Computed values

crystal & symmetry & functional & result \\
\hline
C$_6$H$_5$O$_3$PSn & Cc, #9 & r²SCAN+SOC & spin splitting ΔE$_{VB}$ 1 meV; conduction-band spin splitting Δ$_c$ 12 meV \\
Na$_2$S·5H$_2$O & Cmcm, #63 & r²SCAN+SOC & spin splitting ΔE$_{VB}$ 0.00 meV; linear-in-k valence-band spin-splitting parameter 0.00 eV Å; conduction-band spin splitting Δ$_c$ 0.00 meV; spin-splitting coefficient α$_{CB}$ 0.00 eV Å \\
Ba$_4$Te$_3$Br$_2$ & C2/m, #12 & r²SCAN+SOC & spin splitting ΔE$_{VB}$ 0.00 meV; linear-in-k valence-band spin-splitting parameter 0.00 eV Å; conduction-band spin splitting Δ$_c$ 0.00 meV; spin-splitting coefficient α$_{CB}$ 0.00 eV Å \\
BaMg(CO$_3$)$_2$ & R-3, #148 & r²SCAN+SOC & spin splitting ΔE$_{VB}$ 0.00 meV; linear-in-k valence-band spin-splitting parameter 0.00 eV Å; conduction-band spin splitting Δ$_c$ 0.00 meV; spin-splitting coefficient α$_{CB}$ 0.00 eV Å \\
Na$_2$BeGeAs$_2$ & P3m1, #156 & r²SCAN+SOC & spin splitting ΔE$_{VB}$ 0.00 meV; conduction-band spin splitting Δ$_c$ 0.00 meV; spin-splitting coefficient α$_{CB}$ 0.06 eV Å \\
BaGa$_2$TeO$_6$ & C2/c, #15 & r²SCAN+SOC & spin splitting ΔE$_{VB}$ 0.00 meV; linear-in-k valence-band spin-splitting parameter 0.00 eV Å; conduction-band spin splitting Δ$_c$ 0.00 meV; spin-splitting coefficient α$_{CB}$ 0.00 eV Å \\
BaAgP & P63/mmc & r²SCAN+SOC & spin splitting ΔE$_{VB}$ 0.00 meV; linear-in-k valence-band spin-splitting parameter 0.00 eV Å; conduction-band spin splitting Δ$_c$ 0.00 meV; spin-splitting coefficient α$_{CB}$ 0.00 eV Å \\
Sr$_6$GeO$_8$ & Fm-3m, #225 & r²SCAN+SOC & spin splitting ΔE$_{VB}$ 0.00 meV; linear-in-k valence-band spin-splitting parameter 0.00 eV Å; conduction-band spin splitting Δ$_c$ 0.00 meV; spin-splitting coefficient α$_{CB}$ 0.00 eV Å \\
YGaO$_3$ & P6$_3$/mmc, #194 & r²SCAN+SOC & spin splitting ΔE$_{VB}$ 0.00 meV; linear-in-k valence-band spin-splitting parameter 0.00 eV Å; conduction-band spin splitting Δ$_c$ 0.00 meV; spin-splitting coefficient α$_{CB}$ 0.00 eV Å \\
Ni2In-type Rb$_2$S & - & r²SCAN+SOC & spin splitting ΔE$_{VB}$ 0.00 meV; linear-in-k valence-band spin-splitting parameter 0.00 eV Å; conduction-band spin splitting Δ$_c$ 0.00 meV; spin-splitting coefficient α$_{CB}$ 0.00 eV Å \\
Rb2Cd2SeS2 & C2/m & r²SCAN+SOC & spin splitting ΔE$_{VB}$ 0.00 meV; linear-in-k valence-band spin-splitting parameter 0.00 eV Å; conduction-band spin splitting Δ$_c$ 0.00 meV; spin-splitting coefficient α$_{CB}$ 0.00 eV Å \\
BaHfSe$_3$ & P-1, #2 & r²SCAN+SOC & spin splitting ΔE$_{VB}$ 0.00 meV; linear-in-k valence-band spin-splitting parameter 0.00 eV Å; conduction-band spin splitting Δ$_c$ 0.00 meV; spin-splitting coefficient α$_{CB}$ 0.00 eV Å \\